DFT results

We ran PBEsol on LaZnAlGaGe in P4mm and found that its ΔE_f is -0.5 eV per atom. We ran PBEsol on KCdGeO3F in P-6m2 (on the lattice of KSrGeO3F) (remark: doubtful) and found that its m_h* (harmonic average over directions) is 3.322 mₑ. We ran PBEsol on Cu2SnBi in P-3m1 (P-3m1 site ordering, fraction of unlike pairs = 25%) and found that its electronic DOS in a window of about ±0.4 eV centered on the Fermi energy is 0.372 states/eV per atom. We ran HSE06 on Ti2ZrMoSe8 in C2/m and found that its calculated band gap is 0.0 eV.